1. a-SiC:H with 42 at.% H (modeled as Si₄₀C₄₄H₆₀), reaction Si-H + HCl → Si-Cl + H2 of one molecule with one Si-H bond, at one 1.49 Å bond picked for a low transition state, with the attacked Si bonded to 1 H and 3 C, and the leaving H to 1 Si: PBE0-D3(BJ) on r²SCAN+rVV10 geometries (remark: the glass is a bond-switching model) theoretical zone-center band gap of the bare supercell before adding the molecule 4.32 eV, theoretical band gap Eg of the simulation cell (Γ point, pre-reactive complex) 4.33 eV, theoretical transition-state band gap at Γ 4.17 eV, theoretical Γ–Γ gap of the periodic cell in the product configuration 4.31 eV
2. ZrO₂:Yb (18.8 cat%) in the monoclinic P21/c phase with compensating V_O on 4.69% of sites, stress-free, one quasi-random Zr26Yb6O61 cell: hybrid DFT (HSE06) (remark: not checked against measurements; the monoclinic phase is strongly distorted; 4f levels left out) theoretical energy gap (counting any defect levels) 5.3 eV
3. monoclinic ZrO₂(1̄11), hydroxylated (4.5 bridging OH per nm²), reaction [C4H9S]* + Ru(EtCp)2 → EtCp* + [C4H9S]Ru(EtCp)* (Ru(EtCp)2 = bis(ethylcyclopentadienyl)ruthenium) at a full inhibitor layer of butanethiol (bound by BuSH + OH* → C4H9S* + H2O; 3.0 per nm²), less one molecule per cell,, 1.33 nm² cell: HSE06-D3(BJ)//r²SCAN+rVV10 (remark: not checked against measurements; from a constrained structure, not a true saddle) apparent activation energy relative to the separated reactants 0.95 eV, energy barrier with respect to the adsorbed state 2.26 eV
4. amorphous Si₃N₄ with surface densities of 4.3 NH₂ and 4.3 NH per nm², reaction N-H* + MoO2Cl2 → N-MoO2Cl* + HCl at a full inhibitor layer of benzoic acid (bound by PhCOOH + NH2* → C7H5O2* + NH3; 4.3 per nm²), 1.16 nm² cell, gas at 10 Pa: transition-state theory on HSE06-D3(BJ)//r²SCAN+rVV10 (remark: not checked against measurements; an unconfirmed saddle; its edge-sharing tetrahedra may be unusually reactive; one patch of a glass that a learned potential made; the slab has a lower form; with estimated vibrations) Arrhenius activation energy of the surface reaction starting from the adsorbed state at 400 °C 2.38 eV, log10(k/s⁻¹) from the adsorbed state at 400 °C -5.5, decadic logarithm of the reaction probability per incident molecule at 400 °C -19.2
5. clean (110) surface of molybdenum in comparison with amorphous SiO₂ bearing 4.1 OH per square nanometer, initial uptake of dicarbonyl(methylcyclopentadienyl)(nitrosyl)molybdenum after the inhibitor acetylacetone (enol) (100 Pa; a layer with a one-molecule gap in each cell wherever it stays), precursor at 10 Pa: transition-state theory on rev-vdW-DF2//r²SCAN+rVV10 (no better than guessing on published processes) (remark: this method missed its lab check on sticking probabilities; first steps on ideal surfaces, not a film's selectivity; one patch of a glass that a learned potential made; the slab has a lower form; this approach missed its lab check on selectivity; uptake on Mo(110) may be too high) log10 of the relative uptake rate on Mo(110) versus SiO₂ at 150 °C 15.3, log10 of the relative uptake rate on Mo(110) versus SiO₂ at 250 °C 13.4, log10 of the relative uptake rate on Mo(110) versus SiO₂ at 350 °C 12.0
6. Σ11 (77-1)/(-5-57)[1-10] asymmetric tilt grain boundary in fcc Rh: PBEsol + Landauer transport (remark: the same calculation in r2SCAN missed its lab check) AR 0.382 fΩ m², ⟨R⟩ for electrons impinging from the (771̄) grain 47.2 %, ⟨R⟩ for electrons impinging from the (5̄5̄7) grain 45.5 %, ballistic Landauer conductance per unit area 1.213 ×10¹⁵ S/m²
7. α-Al2O3 in R-3c, Fe on Al's site, charge +1, spin 1, about C1 symmetry, nucleus: Fe with 6 O at 1.84 to 1.92 Å, part of the defect and with the most spin: PBEsol on HSE06 geometries atomic spin population (Voronoi partitioning) 1.727 electrons
8. c-Si, (Al_Si + C_Si) complex, charge -1, C3v symmetry, local vibrational mode: the 2nd highest of 2: PBEsol at r²SCAN's lattice harmonic vibrational frequency (64-site supercell, single k-point) 578 1/cm
9. polar Pca2_1 Hf₀.₅Zr₀.₅O₂(001) slab between the (110) faces of two tungsten electrodes shorted together, 8 cation planes thick, ordered alloy, bcc W strained to fit the film, abrupt single-domain model, polarization counted from cubic fluorite, with 1 O removed for each outermost cation at its top interface, polarized toward the top interface: TASK on r²SCAN+rVV10 geometries (remark: not checked against measurements) ΔΦBn (top interface, vs. stoichiometric interface) -1.67 eV
10. methyl-terminated amorphous SiO₂ with residual OH (2.8 Si-CH₃ and 1.4 OH per nm²), a model of SiOCH, 1,2,4-triazole adsorbed, 1.45 nm² cell, gas at 10 Pa: transition-state theory on r²SCAN+rVV10 (remark: not checked against measurements; one patch of a glass that a learned potential made; the slab may have a lower form) log10 θ_mol,eq (fractional, non-reactive) at 250 °C -4.2
11. amorphous In-Ga oxide (In:Ga = 1:1), Ga atom (bonded to 4 O and 1 H; to 5 O without the defect; 1.91 Å from the defect) at an O vacancy holding two H (charge 0; as two H on metals; the missing O was bonded to 1 In and 2 Ga; nearest metals Ga at 1.9 Å, Ga at 2.0 Å, In at 2.2 Å, In at 3.2 Å and Ga at 3.2 Å): DFT (r2SCAN) (remark: such values missed their lab check; a learned potential made the glass) nuclear quadrupole coupling constant C_Q of ⁷¹Ga -20.5 MHz, electric field gradient asymmetry parameter 0.81
12. AlClI₂* → AlI₂* + Cl* on Al/Rh-terminated RhAl(110): harmonic transition-state theory on r²SCAN+rVV10//rev-vdW-DF2 (remark: the same calculation in rev-vdW-DF2 missed its lab check on barriers; a pose with a barely broken bond is lower; the saddle has no imaginary mode on a rigid slab) log10 of the rate constant of the forward reaction in s⁻¹ at 200 °C 11.7, log10 of the rate constant of the forward reaction in s⁻¹ at 300 °C 11.8, log10 of the rate constant of the forward reaction in s⁻¹ at 400 °C 11.9, 300 °C reverse rate constant per site at unit coverages, log10(k/s⁻¹) 11.5